We ran r2SCAN+rVV10 on monoclinic C15H10BrHgI2N3O (P21/m, No. 11) and found that its mean Hg Bader volume is 26.3 Å^3, its mean C Bader volume is 9.5 Å^3, its mean O Bader volume is 19.7 Å^3, its mean N Bader volume is 13.9 Å^3, its mean H Bader volume is 6.1 Å^3 and its mean I Bader volume is 46.9 Å^3.
When monoclinic Rb2CdThS4 (P2/m, No. 10) is calculated with r2SCAN+rVV10, the mean Rb Bader volume is 27.4 Å^3, the mean Cd Bader volume is 18.1 Å^3, the mean Th Bader volume is 20.8 Å^3 and the mean S Bader volume is 31.9 Å^3.
We ran r²SCAN on orthorhombic Ca2Pd2Au (Immm, No. 71) and found that its mean Ca Bader volume is 14.1 Å^3, its mean Pd Bader volume is 25.4 Å^3 and its mean Au Bader volume is 28.7 Å^3.
We ran r2SCAN+rVV10 on orthorhombic Ba2CdAsP (Cmc21, No. 36) and found that its mean Ba Bader volume is 29.2 Å^3, its mean Cd Bader volume is 23.1 Å^3, its mean As Bader volume is 37.2 Å^3 and its mean P Bader volume is 37.5 Å^3.
When orthorhombic LaMgNi2 (Pnma, No. 62) is calculated with r²SCAN, the mean La Bader volume is 23.1 Å^3, the mean Mg Bader volume is 7.6 Å^3 and the mean Ni Bader volume is 23.6 Å^3.
We ran r²SCAN on Y3Ni6Al2 (Im-3m) and found that its mean Y Bader volume is 16.6 Å^3, its mean Ni Bader volume is 16.8 Å^3 and its mean Al Bader volume is 11.6 Å^3.
When orthorhombic BaTl3 (Cmcm, No. 63) is calculated with r²SCAN, the mean Ba Bader volume is 30.2 Å^3 and the mean Tl Bader volume is 33.9 Å^3.
When orthorhombic Ca2Zn4Al3 (Cmce, No. 64) is calculated with r²SCAN, the mean Ca Bader volume is 14.2 Å^3, the mean Zn Bader volume is 22.4 Å^3 and the mean Al Bader volume is 17.7 Å^3.